DFT results

## Ta2AlC (P63/mmc, #194), vacancy-mediated platinum diffusion, substituting for Al, as a complex with a vacant Al site
r2SCAN results
transition-state platinum magnetic moment: 0 Bohr magnetons
transition-state relaxation volume: 3.4 Å3
minimum Pt-Al distance at the transition state: 2.76 angstrom
minimum Pt-Ta distance at the transition state: 2.80 angstrom